Formula & Symmetry & Method & m_e* [m_0] \\
\hline
vanadium(III) oxyfluoride & #5 & r2SCAN+U & 6.70 \\